Computed values

- Ni7Ag (space group Fm-3m): RPA@PBEsol (remark: doubtful: it includes the strain energy of another functional's geometry) formation energy 0.08 eV/atom
- CoIr2V (space group Pmmn): PET-OMat-S (machine-learned potential) formation energy -0.38 eV/atom
- NaAlAsH (space group P63mc): r2SCAN meta-GGA formation energy -0.55 eV/atom
- Mn3NiS6 (space group R-3): PET-OMat-S (machine-learned potential) formation energy -0.56 eV/atom
- SnSTe (space group P21/m): HSE06 hybrid DFT (remark: doubtful: it includes the strain energy of another functional's geometry) formation energy -0.20 eV/atom
- PbCo2Mn4Si (space group P-4m2): PET-OMat-S (machine-learned potential) (remark: doubtful: it relaxed to a cell whose proportions differ from the given one's by over 8%) formation energy 0.03 eV/atom
- Cd3Sn2Se2Te3 (space group Imm2): r2SCAN meta-GGA formation energy -0.42 eV/atom
- AgCuHgSiSe4 (space group I-4): GGA-PBEsol formation energy -0.25 eV/atom
- Pb3SeO6 (space group R-3): AM05 (remark: doubtful: it includes the strain energy of another functional's geometry) formation energy -0.89 eV/atom
- Bi2CdBa2 (space group Cmc21): r2SCAN meta-GGA formation energy -0.96 eV/atom
- Ni2Mo2Ge3Si (space group Pm): GGA-PBEsol formation energy -0.18 eV/atom
- VTiRb4F10 (space group C2/m): r2SCAN meta-GGA (remark: doubtful: it includes the strain energy of another functional's geometry) formation energy -3.30 eV/atom
- Sn4S2SeTe (space group R3m): HSE06 hybrid DFT (remark: doubtful: it includes the strain energy of another functional's geometry) formation energy -0.32 eV/atom
- Cu4Hg2SnGeO8 (space group Amm2): MACE-MPA-0 (machine-learned potential) formation energy -0.84 eV/atom
- Sc8AsP5Te2 (space group Immm): SevenNet-l3i5 (machine-learned potential) formation energy -1.39 eV/atom
- FeAgCo4 (space group Pmm2): GGA-PBEsol formation energy 0.19 eV/atom
- C9Si7 (space group P3m1): HSE06 hybrid DFT (remark: doubtful: it includes the strain energy of another functional's geometry) formation energy 0.53 eV/atom
- Ir2Nb3Zr3 (space group Pmm2): PET-OMat-S (machine-learned potential) formation energy -0.43 eV/atom
- CsErTe2 (space group R-3m): GGA-PBEsol formation energy -1.28 eV/atom
- Ni5Au3 (space group I-4m2), FM spin arrangement: GGA-PBEsol formation energy 0.10 eV/atom
- HfZr2Pt4Bi4 (space group Ama2): DFT-LDA (remark: doubtful: it includes the strain energy of another functional's geometry) formation energy -0.58 eV/atom
- SnIn2C (space group P63/mmc): optPBE-vdW formation energy 0.64 eV/atom
- CoRu3WSi5 (space group P4mm): vdW-DF-cx (remark: doubtful: it includes the strain energy of another functional's geometry) formation energy -0.44 eV/atom
- Al4GaSbAs4 (space group Imm2): r2SCAN+D3(BJ) (remark: doubtful: it includes the strain energy of another functional's geometry) formation energy -0.49 eV/atom